Computed values

* wurtzite ZnO in P6₃mc, no. 186, v_Zn-Ga_Zn pair, charge 0, spin 1/2, about C1 symmetry, nucleus: Zn with 4 O at 1.97 to 1.98 Å, 3.55 Å from the atom with the most spin: r2SCAN on HSE06 geometries eQV_zz/h (⁶⁷Zn) -0.59 MHz, net unpaired spin inside the atomic Voronoi polyhedron 0.001 electrons